Computed values

With PBEsol+D3(BJ), we obtain for Al3NP2 (P3m1) (-1.6% biaxial strain in the (11-20) plane) a strain energy per atom of 5.830 meV per atom and a mean biaxial stress (tension positive) of -3.564 GPa.